DFT results

cubic CoHfF$_6$ (Fm$\bar{3}$m), Co-site Fe (FeCo), 1 in 4; DFT-PBEsol; N(E) within ~0.4 eV of E$_F$: 0.509 states/eV per atom; spin polarisation near the Fermi level: -100 %; total magnetic moment per cell: 13 μ_B; maximum atom-resolved spin moment: 3.707 μ_B
monoclinic Mo$_9$Pt$_2$Ag (P2/m), Mo-site W (WMo) (site 2 of 4), 1 in 18; DFT-PBEsol; N(E) within ~0.4 eV of E$_F$: 0.780 states/eV per atom
Sr2Ca3LaTe6 (C2/m), neutral Te vacancy (next to 3 Ca and 3 Sr), 36-atom cell; DFT-HSE06; N(E) within ~0.4 eV of E$_F$: 0.240 states/eV per atom
rhombohedral Nb$_3$WVC$_5$ (R3m), neutral Nb on the vanadium site (Nb$_{\mathrm{V}}$), 40-atom cell; r²SCAN-L; N(E) within ~0.4 eV of E$_F$: 0.428 states/eV per atom
rhombohedral SrNi$_4$O$_8$ (R$\bar{3}$m), O-site B (BO) (site 1 of 2), 1 in 16; HISS; N(E) within ~0.4 eV of E$_F$: 0.153 states/eV per atom; spin polarisation near the Fermi level: 100 %; total magnetic moment per cell: 9 μ_B; maximum atom-resolved spin moment: 1.534 μ_B
Pt₃TeSSe₄ (No. 143), neutral tellurium-on-selenium antisite (site 2 of 2), 27-atom supercell; DFT (LDA); N(E) within ~0.4 eV of E$_F$: 0.281 states/eV per atom
trigonal Hf$_2$Ni$_3$CuAl$_2$ (P3m1); HISS; N(E) within ~0.4 eV of E$_F$: 0.297 states/eV per atom
rhombohedral Al$_8$C$_3$N$_4$ (R$\bar{3}$m), Al-site Sn (SnAl) (next to 1 C and 3 N), 1 in 24; AM05; N(E) within ~0.4 eV of E$_F$: 0.052 states/eV per atom
Pt2Pd7 (P-62m); DFT-HSE06; N(E) within ~0.4 eV of E$_F$: 1.256 states/eV per atom
L12 TiPd$_3$, Ti-site W (WTi), 1 in 8; optB88-vdW; N(E) within ~0.4 eV of E$_F$: 1.065 states/eV per atom
cubic Y$_4$RhAl (F$\bar{4}$3m); DFT-HSE06; N(E) within ~0.4 eV of E$_F$: 0.604 states/eV per atom
W3GeSi5 (Fmm2), neutral Ge-on-W antisite (next to 3 Ge and 7 Si), 27-atom cell; DFT-PBEsol; N(E) within ~0.4 eV of E$_F$: 0.232 states/eV per atom